We ran RPBE on r2SCAN geometries on Na diffusing by the vacancy mechanism in Ni₂Al₃ [P3̄m1] (replacing nickel, with a nickel-site vacancy as its partner) (remark: not checked against measurements; an upper bound; activation energies built on it missed their lab check) and found that its migration energy in the (001) plane is 2.29 eV, its Em (3D), upper bound is 3.08 eV and its maximum saddle-point energy of the dopant-moving jumps, with the lowest dopant–vacancy pair as zero is 1.70 eV.

We ran HSE06 on r2SCAN geometries on a hydroxyl's H at an O vacancy holding two H (charge +2) in amorphous In-Ga-Zn-O (In:Ga:Zn = 5:1:3) (remark: such values missed their lab check, which had only other elements; a learned potential made the glass; some sites include a lasting rearrangement of the glass) and found that its arithmetic mean of the ²H C_Q magnitudes at 6 sites is 0.218 MHz, its minimum magnitude of the ²H quadrupolar coupling constant C_Q over 6 sites is 0.144 MHz, its magnitude of the ²H NQCC C_Q, highest of 6 sites is 0.278 MHz, its site-to-site variation in the absolute ²H quadrupole coupling constant C_Q (1σ, 6 sites) is 0.046 MHz, its mean abs(C_Q) of ²H over 3 sites where the attached O is coordinated by 3 In is 0.206 MHz and its mean magnitude of the ²H quadrupolar coupling constant C_Q over the 3 sites whose O is bonded to 1 In and 2 Zn is 0.231 MHz.

We ran HSE06 on a Mg substitutional on Mo in 3R-MoS₂ [R3m] (remark: a lower state may be missing) and found that its E(0/-) - E_VBM is 0.11 eV.

When the gas-phase dissociative ionization e⁻ + TeH(NHtBu) → Te(NHtBu)⁺ + H + 2 e⁻ is calculated with CCSD(T)//ωB97X-D3(BJ) (remark: not checked against measurements; a ground state's spin is unsure), the 0 K thermochemical limit for the reaction is 9.97 eV.

When the (1 1 0) CoAl surface [Pm3̄m] (16.0 Å slab model cleaved across an interlayer gap of 1.99 Å, relaxed with (1×1) periodicity, each face ending in Co and Al, Al atom 2.08 Å deeper than the atom nearest the vacuum) is calculated with r²SCAN, the outward displacement from the ideal bulk position is 0.01 Å, the displacement parallel to the surface from the ideal bulk site is 0.00 Å, the q_Bader is 2.04 e and the shortest Al-Co interatomic distance is 2.365 Å.

We ran HISS on C on O's site with added H near the interface of amorphous Al2O3 on bixbyite In2O3(001) (6.2 Å into the bixbyite In2O3 from interface 1) (remark: one site in one model; shallow levels aren't counted; the passivant doesn't stay bonded at the defect; includes a wider rearrangement of the stack; its depth differs with its charge) and found that its thermodynamically stable charge state q at EF = Ev of bixbyite In₂O₃ is 7 e and its stable charge state with the Fermi level at the conduction band minimum of bixbyite In₂O₃ is -1 e.

We ran DD-PBE0 on HSE06 geometries on a F substitutional on O in ZrSiO₄ [I4₁/amd] (charge 0, spin 1/2, about Cs symmetry, nucleus: Zr with 7 O at 2.12 to 2.34 Å, with the most spin) (remark: hardly checked against measurements for such a metal; this charge is never the stable one; the orbital term is left out, and may be large; the isotropic part lacks core polarization) and found that its ⁹¹Zr anisotropic hyperfine coupling constant b (A∥ = a + 2b) is 23.1 MHz.

When a Si vacancy near the interface of nitrided SiO2 on Si0.75Ge0.25(110) strained to Si (distance into Si₀.₇₅Ge₀.₂₅ from interface 1: 8.5 Å, first coordination shell of 3 Ge and 1 Si) is calculated with r²SCAN (remark: one site in one model; the same calculation in HSE06 missed its lab check), the Hubbard U of the defect level, U_eff, with q = +1 as the middle charge state is 0.17 eV, the Hubbard U of the defect level, U_eff, with q = 0 as the middle charge state is 0.50 eV, the Hubbard U of the defect level, U_eff, with q = -1 as the middle charge state is 0.29 eV, the Hubbard U of the defect level, U_eff, with q = -2 as the middle charge state is 0.31 eV and the Hubbard U of the defect level, U_eff, with q = -3 as the middle charge state is 0.26 eV.

We ran r²SCAN on an extra Pd atom in amorphous NbN (relaxed from the largest voids, mean over sites) (remark: not checked against measurements; a learned potential made the glass; the glass settled further at some sites) and found that its dissolution energy relative to bulk Pd is 0.53 eV.

We ran RPBE//rev-vdW-DF2 on single H atom on the (110) facet of IrAl terminated by both Al and Ir, precovered with 7.8 H per square nanometre (surface cell area 1.02 nm²) (remark: the same calculation in rev-vdW-DF2 missed its lab check on clean surfaces) and found that its formation energy w.r.t. H₂ gas is -0.41 eV and its ΔΔE_ads vs. clean surface (positive = weaker binding) is 0.10 eV.

We ran r2SCAN+rVV10 on rescaled r2SCAN geometries on B trapped at a vacancy of C in Ta2AlC [P63/mmc] (B next to 6 Ta) (remark: not checked against measurements; the lowest interstitial has a host atom off its site, which may take a high barrier to reach; in the undisturbed crystal it would dissolve less, bind to vacancies more strongly and perhaps move faster) and found that its binding energy Eb between the vacancy and the B interstitial (zero-point vibrations omitted, positive if binding is favourable) is 3.05 eV and its trapping energy of interstitial boron at the vacancy (positive if trapping is favourable, including r2SCAN zero-point energy) is 3.04 eV.

When interstitial H near the Si(001)/Al₂O₃ interface (6.3 Å into the amorphous Al2O3 from interface 1, the upper (001) face of Si against Al2O3, bonded to 1 O at charge +1, bonded to 2 Al at charge -1, Fermi level at the VBM of Si, against H2 molecules) is calculated with r²SCAN (remark: one site in one model; its depth differs with its charge; not checked against measurements), the ΔEf, charge state -1 is 1.26 eV.